First-principles data

When an O atom (bonded to 1 In and 3 Zn; 2.96 Å from the defect) at an O vacancy holding one H (charge -1; as H on metal; the missing O was bonded to 1 In and 2 Zn; nearest metals Zn at 1.7 Å, Zn at 1.9 Å, In at 2.1 Å, Zn at 3.3 Å and Zn at 3.5 Å) in amorphous In-Zn mixed oxide with a molar In-to-Zn ratio of 1:1 is calculated with LAK on r2SCAN geometries (remark: such values missed their lab check; a learned potential made the glass; it may ionize in a larger cell; metals trap two of the electrons, and in HSE06 such forms are almost never as stable as charge +1), the C_Q(¹⁷O) is -2.09 MHz.